Calculated properties

Within r2SCAN+rVV10, initially bare Ru(10-10), after adsorbing 1.1 S per nm² (0.92 nm² cell) (remark: from a provisional projection; r2SCAN+rVV10's magnetism here may be an artefact) is found to have a bond-averaged S-Ru ICOHP for added S atoms with Ru coordination number 4 of -2.59 eV and a mean BO(S–Ru) by ICOBI, added S bonded to 4 Ru of 0.42.